{"formula": "atomic nitrogen adsorbed as a layer on Mo(111)", "case": "1.2 nm² cell", "xc": "r²SCAN+rVV10//rev-vdW-DF2", "remark": "the surface itself rearranges; at best metastable in rev-vdW-DF2", "mean formation energy per adsorbate at 18.3 per nm², against N2(g) [eV]": -0.96}